an isolated pair of neutral Sr and Ba atoms, lowest electronic state found, relative to the separate atoms
functional: scalar-relativistic ωB97M-V
remark: not checked against measurements
potential energy of interaction with the atoms 0.35 Å apart: 8215.4 eV
potential energy of interaction with the atoms 0.4 Å apart: 5623.6 eV
potential energy of interaction with the atoms 0.45 Å apart: 4022.5 eV
potential energy of interaction with the atoms 0.5 Å apart: 2986.6 eV
potential energy of interaction with the atoms 0.6 Å apart: 1735.1 eV
potential energy of interaction with the atoms 0.7 Å apart: 1024.6 eV

coincidence interface of Ir(111) with Al-terminated α-Al2O3(0001), 3:1 lattice match, 30° rotation, strains of -1.1% and -1.1% in Al2O3
functional: DFT-r2SCAN
remark: an idealized interface
nearest-neighbour Ir–Al distance across the interface: 2.61 Å
nearest-neighbour Ir–O distance across the interface: 2.55 Å

gaseous CrBr3, name: chromium tribromide
functional: PBE0-D3(BJ)//ωB97X-D3(BJ)
remark: not checked against measurements
ionisation energy (vertical): 9.80 eV
VEA: 3.17 eV
adiabatic electron affinity EA_ad: 3.77 eV
vertical detachment energy of the anion: 4.22 eV

the 180° domain wall on (21-30) in wurtzite Al0.630Sc0.370N, an IDB* with a kink every 2½ cells, whose step moves those kinks, one random arrangement of 216 sites
functional: r2SCAN on r2SCAN+rVV10 geometries
remark: not checked against measurements
domain wall energy per unit area: 193 mJ/m²

Y atom adsorbed on free-standing graphene containing a divacancy with 4 O-for-C substitutions around its edge
functional: rev-vdW-DF2 on r2SCAN+rVV10 geometries
remark: not checked against measurements; leaving the opening costs more
through-sheet diffusion barrier from the deepest site: 1.69 eV

fourth transition state in the aqueous cleavage of the B-N bond of B(OH)2-NHBH2 (a cluster model of boron nitride) by H3PO4, 3 further explicit waters, etchant at 1 mol/L, associative path; at this point: B-N breaks and H transfer
functional: B3LYP-D4/C-PCM
distance between the central B and the leaving N: 1.938 Å
imaginary frequency (absolute value): 258 cm-1

a 2-atom Al cluster on monolayer h-BN, lowest form found, unreacted with the surface
functional: DFT-PBEsol
remark: the same calculation in r2SCAN+rVV10 missed its lab check
energy per atom to break the cluster up completely into isolated adatoms on the surface: 0.77 eV
energy required to detach a single atom from the cluster onto the bare surface as an isolated adatom: 1.54 eV
E_f/atom, referenced to the bulk metal: 2.68 eV
average binding energy per atom of the supported cluster, free-atom reference (positive = bound): 1.12 eV

V_O near the a-HfO2/a-InGaZnO4 interface, 1.9 Å into the amorphous HfO2 from interface 1, total charge +2, reaction: H in the O vacancy + H on a nearby anion → the vacancy + H2
functional: r2SCAN + transition-state theory with a kT/h prefactor
remark: one path at one site in one model; not checked against measurements
base-10 logarithm of the reverse rate constant (s⁻¹) including zero-point energy at 125 °C: 8.0
base-10 logarithm of the reverse rate constant (s⁻¹) including zero-point energy at 400 °C: 10.2

amorphous SiO2 surface bearing 4.1 OH groups per nm², dichlorobis(cyclopentadienyl)hafnium adsorbed on a full inhibitor layer of (dimethylamino)trimethylsilane (bound by SiMe3(NMe2) + H* → SiC3H9* + C2H7N; 2.8 per nm²), surface cell area 1.45 nm²
functional: transition-state theory on ωB97M-V//r2SCAN+rVV10
remark: not checked against measurements; one patch of a glass that a learned potential made; the slab has a lower form; with estimated vibrations
activation energy of non-dissociative desorption at 250 °C (Arrhenius): 0.65 eV
log10 of the rate constant for non-dissociative desorption in s⁻¹ at 150 °C: 9.9
log10 of the rate constant for non-dissociative desorption in s⁻¹ at 250 °C: 11.4
log10 of the rate constant for non-dissociative desorption in s⁻¹ at 350 °C: 12.4

arsenopyrite-type CoSb2, r2SCAN-relaxed structure, b < a < c
functional: r2SCAN + SOC
remark: its Fermi surface is small, so slight doping could change this greatly
average Fermi velocity: 2.87 ×10⁵ m/s

gaseous InCl2(OCH2CF3)⁻, doublet, anion of: dichloro(2,2,2-trifluoroethoxo)indium
functional: ωB97X-D3(BJ)
shortest center-to-ligand In-Cl distance: 2.428 Å
longest center-to-ligand In–Cl distance: 2.444 Å
r(In-O): 2.071 Å
θ(Cl–In–Cl): 109 deg
smallest ∠(Cl–In–O): 102 deg
widest angle at indium between In–Cl and In–O bonds: 105 deg

an isolated pair of neutral Au atoms, lowest electronic state found, relative to the separate atoms
functional: scalar-relativistic r2SCAN
remark: not checked against measurements
potential energy of interaction with the atoms 1.6 Å apart: 24.05 eV
potential energy of interaction with the atoms 1.8 Å apart: 7.815 eV
potential energy of interaction with the atoms 2 Å apart: 0.974 eV
potential energy of interaction with the atoms 2.2 Å apart: -1.639 eV
potential energy of interaction with the atoms 2.4 Å apart: -2.384 eV

rupture of the Si–N bond of SiF3-NHSiH3 (a model cluster for silicon nitride) by a water molecule with the aid of the F⁻ anion in aqueous solution, with 3 extra explicit water molecules and 1 M etchant, via an associative route
functional: ωB97M-V/C-PCM//B3LYP-D4
remark: this method missed its lab check
product-complex free energy at 25 °C, referenced to the free reactants: -37.0 kJ mol⁻¹

reaction MoH2Cp2* + H* → MoHCp2* + H2* on Si-terminated hexagonal MoSi2(10-11)
functional: RPBE//rev-vdW-DF2
remark: this method puts whole depositions too far uphill; the surface itself rearranges
ΔE_rxn (species adsorbed separately): 0.36 eV

electron-induced ion-pair dissociation of gaseous Ir(CO)(NH3) into NH3⁺ and Ir(CO)⁻
functional: PBE0-D3(BJ)//ωB97X-D3(BJ)
remark: not checked against measurements; includes a large, rough spin-orbit shift
thermochemical threshold E_th(0 K): 10.63 eV

gas-phase reaction MoOCl → MoCl + O
functional: RPBE//PBE0-D3(BJ)
remark: not checked against measurements
298 K enthalpy of reaction: 632.0 kJ mol⁻¹

HfCp(NMe2)3 adsorbed on TiN(111), with a full layer of O in the places of the next N, and H on one O in three, coverage 0.62 per nm², reacted: HfC11H24N3 (with H from the surface, unbound)
functional: rev-vdW-DF2
remark: not checked against measurements; an idealized termination; other products may be lower
reactive adsorption energy from the gas (negative if exothermic): -1.61 eV

O vacancy near the SiO2/4H-SiC(11-20) interface, 4.9 Å from interface 1 in a-SiO2, coordinated by 2 Si
functional: DFT-HSE06
remark: one site in one model; not converged with the cell's size; this method missed its lab check
thermodynamic transition level ε(+2/0) relative to the 4H-SiC valence band maximum: 1.46 eV
+2/0 ionization level below the CBM of 4H-SiC: 1.67 eV
ε(+2/0) − E_VBM, a-SiO2: 3.76 eV
(+2/0) charge transition level below the CBM of amorphous SiO2: 3.71 eV

amorphous InGaZnO_x (In/Ga/Zn molar ratio 5/1/3), Zn atom (neighbours O at 1.93, 1.94 and 2.02 Å; H at 1.65 Å; nearest metal Zn at 2.99 Å; 1.65 Å from the defect) at an O vacancy holding one H (charge -1; as H on metal; the missing O was bonded to 1 Ga and 2 Zn; nearest metals Zn at 2.0 Å, Zn at 2.0 Å, Ga at 2.1 Å, In at 2.6 Å and Ga at 3.3 Å)
functional: HSE06 on r2SCAN geometries
remark: such values missed their lab check; a learned potential made the glass; metals trap two of the electrons, and in HSE06 such forms are almost never as stable as charge +1
⁶⁷Zn quadrupole coupling C_Q (eQV_zz/h): -19.1 MHz
EFG asymmetry parameter η: 0.55

reaction RuCp2* → Ru(cyclo[CCHCHCHCH])(Cp)* + H* on Ru(0001) precovered with 7.5 H per nm², supercell area of 1.59 nm²
functional: rev-vdW-DF2
TS C···H distance (bond cleavage): 1.51 Å
modulus of the imaginary harmonic frequency of the transition structure on a rigid slab: 790 cm-1
Bader charge on the adsorbate in the transition state (net): -0.08 e
E_ZPE(TS) − E_ZPE(IS): -0.15 eV

Ag solute at the Σ3 (111)[1-10] STGB in fcc Cu, one solute per 0.66 nm² of boundary area
functional: DFT-r2SCAN
remark: not checked against measurements
solute energy at the most stable free-surface site on either side of the fracture, relative to substitutional solution in bulk Cu (negative = segregates): -0.58 eV

SiC in P63mc, no. 186, C_i at the 30° Si-core Shockley partial in the basal plane, 4H polytype, Burgers vector 1/3⟨1-100⟩, line along ⟨11-20⟩, glide plane (0001), core structure: glide set, with its core atoms paired along the line, one defect per 12.3 Å of line
functional: DFT-r2SCAN
remark: this method missed its lab check in Si
dislocation binding energy for a Fermi level 0.44 eV above the valence band maximum, positive if attractive: 2.28 eV
dislocation binding energy for a Fermi level 2.44 eV above the valence band maximum, positive if attractive: 2.49 eV

aqueous acid attack by H3O⁺ on cluster-modeled SnO2 (Sn(OH)2F-OSn(OH)3) with hydrolytic Sn-O bond rupture, 3 extra explicit H2O, [etchant] = 1 M, hydrolysis pathway
functional: LC-ωPBE-D3(BJ)/SMD//B3LYP-D4
remark: this method missed its lab check; the metal has fewer neighbors than in many solids, so may react far more easily than its film; the metal may hold too few waters; ωB97M-V's barriers on metals are below measured ones; forms with a further bridge, which can be much lower, were left out
ΔG‡(25 °C, largest rise from reactants or any earlier minimum): 44.1 kJ mol⁻¹
log₁₀(k_TST/s⁻¹) per bond (25 °C, [etchant] = 1 M): 5.1

aqueous-phase Ge(GeH3)3-OH, unreacted, with the bond to be attacked shown as a dash
functional: ωB97M-V/SMD//B3LYP-D4
Wiberg bond index of the Ge–O bond to the leaving group: 0.73
IAO partial charge of the central Ge: 0.46 e
charge of the departing O atom in the intrinsic atomic orbital basis: -0.89 e
highest occupied molecular orbital (HOMO) energy: -8.948 eV
LUMO level (possibly a diffuse orbital): 0.971 eV